1. gas-phase abstraction Ti(CH3CH(CH3)O)4 + H → Ti(CH3CH(CH3)O)3(CH3C(CH3)O) + H2: ωB97X-D3(BJ) first reactant's reacting C–H bond length 1.11 Å, Mayer bond order (MBO) of the reactive C–H bond in the first reactant 0.93, q(Ti) (Hirshfeld, reactant 1) 0.60 e, Hirshfeld partial charge on C at the reaction center of the first reactant 0.04 e
2. TS for the abstraction Ti(CH3)Cl3 + CH3 → Ti(CH2)Cl3 + CH4 in the gas phase, on the doublet potential energy surface: ωB97X-D3(BJ) d(C–H) of the breaking bond 1.29 Å, C–H Mayer BO (bond being broken) 0.53, length of the developing carbon–hydrogen bond 1.41 Å, Mayer bond order (MBO) of the C–H bond being formed 0.49
3. gas-phase reaction Cu(Me-amd) + O → Cu(CH3NC(CH3)NCH2) + OH, Me-amd: N,N'-dimethylacetamidinate: ωB97X-D3(BJ) first reactant's reacting C–H bond length 1.10 Å, Mayer bond order (MBO) of the reactive C–H bond in the first reactant 0.97, q(Cu) (Hirshfeld, reactant 1) 0.38 e, Hirshfeld partial charge on C at the reaction center of the first reactant -0.08 e
4. reactant complex of the gas-phase abstraction Cu(P(CH3)3)Cp + OH → Cu(P(CH2)(CH3)2)Cp + H2O, 2S+1 = 2: ωB97X-D3(BJ) r(C–H) of the scissile bond 1.10 Å, Mayer bond index of the C-H bond that the reaction cleaves 0.93, O–H distance (bond formed in the reaction) 2.59 Å, oxygen-hydrogen bond order from Mayer analysis for the bond that the reaction forms 0.00
5. TS for the abstraction Hf(CH3O)4 + CH3 → Hf(CH3O)3(HCHO) + CH4 in the gas phase, on the doublet potential energy surface: ωB97X-D3(BJ) d(C–H) of the breaking bond 1.29 Å, C–H Mayer BO (bond being broken) 0.60, length of the developing carbon–hydrogen bond 1.42 Å, Mayer bond order (MBO) of the C–H bond being formed 0.46
6. transition state of the gas-phase abstraction Sc(MeCp)3 + OH → Sc(cyclo[C(CH2)CHCHCHCH])(MeCp)2 + H2O, on the doublet potential energy surface: ωB97X-D3(BJ) d(C–H) of the breaking bond 1.42 Å, C–H Mayer BO (bond being broken) 0.52, length of the developing oxygen–hydrogen bond 1.23 Å, Mayer bond order (MBO) of the O–H bond being formed 0.41
7. transition state on the gas-phase abstraction pathway from Nb(CH3)3Cl2 + H to Nb(CH2)(CH3)2Cl2 + H2, on the doublet potential energy surface: ωB97X-D3(BJ) d(C–H) of the breaking bond 1.30 Å, C–H Mayer BO (bond being broken) 0.50, H–H distance of the bond being formed 0.96 Å, Mayer BO (H-H, forming) 0.46
8. the product complex of the gas-phase abstraction Ru(CH2CHCH2)2(cod) + OH → Ru(cyclo[CH2CH2CHCHCH2CHCHCH])(CH2CHCH2)2 + H2O, doublet; cod: 1,5-cyclooctadiene: ωB97X-D3(BJ) r(C–H) of the scissile bond 2.20 Å, Mayer bond index of the C-H bond that the reaction cleaves 0.07, O–H distance (bond formed in the reaction) 0.97 Å, oxygen-hydrogen bond order from Mayer analysis for the bond that the reaction forms 0.98